1. SnInTi6 (Amm2), (100) facet, outermost layer Ti3In, subsurface Ti3Sn and, on the other side, outermost layer Ti3Sn, subsurface Ti3In: DFT-r2SCAN mean surface excess energy per unit area 1.63 J m⁻², tensile surface stress averaged over both faces and all in-plane directions 1.1 N/m
2. AuKS5 (Ibam), v_K, site 4d at 0.5 0 0, in the growth that favours it most: r2SCAN with HSE06 band edges (remark: further charges may be stable) E_f(q = +1, E_F = E_VBM) 1.71 eV, E_f(q = 0, E_F = E_VBM) 1.29 eV, E_f(q = -1, E_F = E_VBM) 1.92 eV
3. ZnBa2Ge2OS6 (P-421m), (201) facet, outermost layer S, subsurface S, S and Ge: DFT-r2SCAN outward shift δz of outer S atoms with respect to mid-slab -0.10 Å
4. Y3LuO6 (C2), Cl_O, site 4c at 0.14 0.38 0.26, in the growth that favours it most: r2SCAN with HSE06 band edges (remark: further charges may be stable) E_f(q = +1, E_F = E_VBM) -2.68 eV, E_f(q = -1, E_F = E_VBM) 7.91 eV
5. BiBrCl2 (Cm): r2SCAN+rVV10 E_exf 9.8 meV/Å^2, exfoliation energy 52 meV/atom, exfoliation energy from a more stable stacking 10.0 meV/Å^2
6. ScFeO2Br2 (Pmm2): r2SCAN+U+rVV10 total magnetic moment per atom 0.0 μ_B/atom
7. La(CO3)F (P-62m), (10-10) surface, ending in O over C: DFT-r2SCAN γ_surf 0.6 J m⁻²
8. NdI3O9 (P21/c), Cl_O, site 4e at 0.33 0.59 0.88, in equilibrium with the phases into which the crystal would decompose: r2SCAN with HSE06 band edges (remark: further charges may be stable) E_f(q = +1, E_F = E_VBM) 0.06 eV, E_f(q = 0, E_F = E_VBM) 2.69 eV, E_f(q = -1, E_F = E_VBM) 5.15 eV
9. lithium niobate-type TiMgO3, (11-20) facet, outermost layer O, subsurface O and O, from the bulk band edges: DFT-HSE06 ionization energy 8.4 eV
10. ZnMgS2 (P-4m2), Eu_Zn: r2SCAN with HSE06 band edges 0–0 transition energy for electron capture starting from charge state +1 2.66 eV, lattice relaxation energy for electron capture by the +1 charge state 0.25 eV, avg. phonon energy (e⁻ capture at q = +1) 36 meV, lower bound on the Huang–Rhys factor S for electron capture in charge state +1 6.9, classical barrier for nonradiative electron capture in the +1 charge state 5.77 eV, peak emission energy E_em for electron capture at charge +1 (if radiative) 2.41 eV
11. wakefieldite (VYO4), H_i, in the growth that favours it most: r2SCAN with HSE06 band edges formation energy with the Fermi level at midgap 0.17 eV
12. monoclinic ZrO2, Y_Zr–Sc_Zr center: PBE0 (remark: the host may rearrange around Sc_Zr–Y_Zr(0)) E_b for Sc_Zr^× + Y_Zr^× ⇌ (Sc_Zr-Y_Zr)^× (isolated defects minus complex) 1.36 eV
13. Ni3Sb (Pmmn), (010) surface, ending in 2 Ni over NiSb: DFT-r2SCAN E_vac − E_F 4.6 eV
14. Ba2B4Se13 (P21/c), I_Se, site 4e at 0.46 0.23 0.94: DFT-HSE06 ε(+1/0) − E_v 0.84 eV, E_c − ε(+1/0) 1.41 eV, ε(0/-1) − E_v 1.00 eV, E_c − ε(0/-1) 1.25 eV
15. molybdenite (MoS2) (P63/mmc), N_S–F_S center: DFT-r2SCAN E_rel (lowest found at r = 4.44 Å, q = 0, zero at the nearest pair) 0.50 eV, E_rel (lowest found at r = 4.77 Å, q = 0, zero at the nearest pair) 0.81 eV
16. Cu2Cd0.5Mn0.5SiSe4 (Pmn21), random-alloy phase: DFT-r2SCAN mean separation between nearest-neighbor cadmium and selenium atoms 2.66 Å, mean separation between nearest-neighbor manganese and selenium atoms 2.56 Å